Formula & Symmetry & Case & Theory & Remark & Result \\
\hline
TaWMo2S8 & P3m1 & +0.5% biaxial strain in the (0001) plane & rVV10 & without LO-TO splitting & ω_max(Γ) 432 cm^-1 \\
Sc3Pd2Zn3 & P-62m & - & PET-OMAD-S (machine-learned potential) & - & frequency of the lowest Γ-point optical mode (negative values denote imaginary frequencies) 82.90 cm^-1 \\